Computed values

We ran DFT-r2SCAN on ScCu₅In₇ in Imm2 and found that its plasma energy is 4.70 eV, its rms Fermi velocity ⟨v_F²⟩^(1/2) is 7.45 ×10⁵ m/s, its ρ0 × λ is 17.8 ×10⁻¹⁶ Ω m², its minimum plasma frequency is 4.42 eV, its maximum plasma energy ħω_p is 4.89 eV and its resistivity–mean free path product along the best axis is 16.4 ×10⁻¹⁶ Ω m².
When SrZnGaAl₂ in Imm2 is calculated with DFT-r2SCAN, the plasma energy is 4.72 eV, the rms Fermi velocity ⟨v_F²⟩^(1/2) is 8.67 ×10⁵ m/s, the ρ0 × λ is 20.7 ×10⁻¹⁶ Ω m², the minimum plasma frequency is 3.12 eV, the maximum plasma energy ħω_p is 5.36 eV and the resistivity–mean free path product along the best axis is 16.8 ×10⁻¹⁶ Ω m².
When Ta2PdSe4S2 in C2/m is calculated with r2SCAN+rVV10, the plasma energy is 1.91 eV, the rms Fermi velocity ⟨v_F²⟩^(1/2) is 4.21 ×10⁵ m/s, the ρ0 × λ is 61.8 ×10⁻¹⁶ Ω m², the minimum plasma frequency is 0.38 eV, the maximum plasma energy ħω_p is 3.12 eV and the resistivity–mean free path product along the best axis is 24.5 ×10⁻¹⁶ Ω m².
When Mg₂Ag₃Ga₃ in Pmmm is calculated with DFT-r2SCAN, the plasma energy is 7.74 eV, the rms Fermi velocity ⟨v_F²⟩^(1/2) is 11.5 ×10⁵ m/s, the ρ0 × λ is 9.86 ×10⁻¹⁶ Ω m², the minimum plasma frequency is 7.34 eV, the maximum plasma energy ħω_p is 8.13 eV and the resistivity–mean free path product along the best axis is 9.09 ×10⁻¹⁶ Ω m².
When BaAu₂Si₂ in P4/nmm is calculated with DFT-r2SCAN, the plasma energy is 4.99 eV, the rms Fermi velocity ⟨v_F²⟩^(1/2) is 6.95 ×10⁵ m/s, the ρ0 × λ is 14.4 ×10⁻¹⁶ Ω m², the minimum plasma frequency is 3.49 eV, the maximum plasma energy ħω_p is 5.59 eV and the resistivity–mean free path product along the best axis is 11.5 ×10⁻¹⁶ Ω m².
When YTi₄Ru₅ in P4/mmm is calculated with DFT-r2SCAN, the plasma energy is 4.14 eV, the rms Fermi velocity ⟨v_F²⟩^(1/2) is 6.16 ×10⁵ m/s, the ρ0 × λ is 18.9 ×10⁻¹⁶ Ω m², the minimum plasma frequency is 3.27 eV, the maximum plasma energy ħω_p is 4.52 eV and the resistivity–mean free path product along the best axis is 16.4 ×10⁻¹⁶ Ω m².
We ran DFT-r2SCAN on ZrRuPtIn in I-4m2 and found that its plasma energy is 4.78 eV, its rms Fermi velocity ⟨v_F²⟩^(1/2) is 7.67 ×10⁵ m/s, its ρ0 × λ is 16.7 ×10⁻¹⁶ Ω m², its minimum plasma frequency is 1.81 eV, its maximum plasma energy ħω_p is 7.88 eV and its resistivity–mean free path product along the best axis is 6.27 ×10⁻¹⁶ Ω m².
When Ca₂MnRh₂ in Immm is calculated with DFT-r2SCAN, the plasma energy is 3.46 eV, the rms Fermi velocity ⟨v_F²⟩^(1/2) is 4.87 ×10⁵ m/s, the ρ0 × λ is 20.9 ×10⁻¹⁶ Ω m², the minimum plasma frequency is 3.00 eV, the maximum plasma energy ħω_p is 3.86 eV and the resistivity–mean free path product along the best axis is 17.5 ×10⁻¹⁶ Ω m².